Compound	Case	Theory	Remark	Result
diamond cubic elemental silicon	V_Si-Fᵢ complex, total magnetization (μB): 0 for q = +1, 1 for q = 0	DFT-HSE06	the carrier changes its orbital on the way; such barriers missed their lab check, and real ones can be far lower	Marcus barrier for electron capture in charge state +1 0.71 eV
2H-tungsten(IV) selenide	point defect Ti_W, 2H polytype, experimental lattice constants, charge state 0	DFT-r2SCAN	the ground state's spin is unsure	mean QTAIM charge q(Se) of 6 atoms 2.5 Å from the centre of the defect -0.64 e; mean QTAIM charge q(W) of 6 atoms 3.3 Å from the centre of the defect 1.09 e; mean QTAIM charge q(Se) of 3 atoms 4.1 Å from the centre of the defect -0.55 e
the reaction CH2CC* + O* → CHCC* + OH* on Mo(111)	-	r²SCAN+rVV10//rev-vdW-DF2	the same calculation in rev-vdW-DF2 missed its lab check	activation energy E_a (reference: reactants adsorbed separately) 1.30 eV
reaction Ru(tmm)(CO)3* → Ru(CH2C(CH)CH2)(CO)3* + H* on Ru(10-15)	tmm: trimethylenemethane	RPBE//rev-vdW-DF2	it probably has a faster way to split	activation barrier relative to the adsorbed reactant 0.84 eV; transition-state energy referenced to the vapor-phase reactant -1.39 eV